First-principles data

amorphous mixed oxide of indium, gallium and zinc in the atomic proportions 2:1:2, O atom (bonded to 3 In and 1 Zn; 2.66 Å from the defect) at an O vacancy (charge 0; the missing O was bonded to 3 In and 1 Ga; nearest metals Ga at 1.6 Å, In at 1.9 Å, In at 2.4 Å, In at 2.4 Å and Ga at 3.5 Å); LAK on r2SCAN geometries (remark: such values missed their lab check; a learned potential made the glass); C_Q (e²qQ/h) of ¹⁷O: -1.80 MHz
antiparallel bilayer of H-WTe2 on H-MoTe2 in AbA CbC stacking, stacking order: bottom → top, anions: uppercase, in-plane lattices: strained to match; rev-vdW-DF2 with spin-orbit coupling (remark: not checked against measurements); E_VBM(K) − E_vac (top side): -4.636 eV; layer 1 contribution to the VBM (layers counted from the bottom): 1 %; layer 2 contribution to the VBM (layers counted from the bottom): 99 %; CB edge position (K point) vs. top vacuum level: -3.922 eV; contribution of layer 1 from the bottom to the conduction band minimum: 99 %; contribution of layer 2 from the bottom to the conduction band minimum: 1 %
a rearranged form of α-cristobalite SiO2(101) with NH2, after replacing 3.7 NH2 per nm² by Cl, 1.63 nm² cell; r2SCAN+rVV10 (remark: the surface is metastable, as it has a lower form); mean Bader charge before modification of surface Si bonded to 1 Cl of the added atoms: 3.33 e; mean net atomic charge (Bader) after modification, surface Si with 1 added Cl neighbours: 3.30 e; average backbond length to O before the modification for surface Si bound to 1 of the added Cl (intact backbonds only): 1.622 Å; post-modification average Si–O back-bond distance (unbroken bonds) at surface Si sites with 1 added Cl: 1.611 Å
the reaction SiFCH3* → SiCH3* + F* on Si-terminated NbSi2(10-12); RPBE//rev-vdW-DF2 (remark: not checked against measurements); reaction energy with each species adsorbed separately: -0.28 eV
ZrO2(-111) (monoclinic, clean surface), Si atom (in ClH2Si; bonded to 2 H and Cl, and to O of the surface) of reacted SiH2Cl2 (split into ClH2Si (on O and Zr) and Cl (on Zr)), adsorbed at a surface density of 0.75 × 10¹⁴ per cm²; PBEsol ΔSCF on r2SCAN+rVV10 geometries (remark: not checked against measurements; other products may be lower); Si 2p3/2 core-level shift (CLS) referenced to Si with 2 H and 2 Cl neighbors in the free SiH2Cl2 molecule: -1.63 eV
WO2Cl adsorbed on Si-terminated tetragonal WSi2(112); rev-vdW-DF2 (remark: this method missed its lab check); adsorption energy E_ads (negative = bound): -4.80 eV; formation energy referenced to solid W and gas-phase HCl, H2O and H2: -3.03 eV
the reaction RhCl(PF3)2(g) + 2 Al(CH3)3(g) → RhAl(s) + Al(CH3)2Cl(g) + 2 PF3(g) + 4 CH3(g); ωB97M(2) with measured sublimation enthalpies and rev-vdW-DF2's formation energy of the solid (remark: the same calculation in ωB97M-V missed its lab check); ΔH_298K for the reaction: 3.48 eV
the reaction SiI2N(CH3)2* → N(CH3)2* + SiI2* on Si-terminated C49-TiSi2(021) (axes a < c < b); harmonic transition-state theory on r2SCAN+rVV10//rev-vdW-DF2 (remark: the same calculation in rev-vdW-DF2 missed its lab check on barriers; the saddle has no imaginary mode on a rigid slab; further bonds break past the saddle); log10 of the rate constant of the forward reaction in s⁻¹ at 200 °C: 9.0; log10 of the rate constant of the forward reaction in s⁻¹ at 300 °C: 9.7; log10 of the rate constant of the forward reaction in s⁻¹ at 400 °C: 10.3